Computed values

* SiCl3F adsorbed on Si-terminated tetragonal WSi2(112): rev-vdW-DF2 intramolecular F–Si bond length of the adsorbed species 1.59 angstrom, intramolecular Si–Cl bond length of the adsorbed species 2.03 angstrom
* SiH3F(ads) on IrSi(011) (b < a < c setting) with outermost Si layer: rev-vdW-DF2 (remark: some starts fell apart, so it may be short-lived) intramolecular F–Si bond length of the adsorbed species 1.61 angstrom, longest silicon-hydrogen bond length in the adsorbate 1.51 angstrom
* SiClF3(ads) on PtSi(011) (b < a < c setting) with outermost Si layer: rev-vdW-DF2 intramolecular F–Si bond length of the adsorbed species 1.58 angstrom, intramolecular Si–Cl bond length of the adsorbed species 2.01 angstrom